DFT results

PET-OMat-S+D3(BJ) (machine-learned potential) predicts that zinc-blende GaSb in F-43m (-0.75% biaxial strain in the (110) plane) has a min. optical phonon freq. at Γ (imag. as negative) of 223.9 cm^-1.

PBE predicts that MgLiSn intermetallic in F4̄3m has a density of states within about 0.2 eV of the Fermi energy of 0.446 states/eV per atom, a ⟨v_F⟩ of 8.265 10⁵ m/s, a G_Hill of 13.18 GPa, a modulus of elasticity (Hill average) of 34.97 GPa, a C11 of 48.35 GPa and a C12 of 26.18 GPa.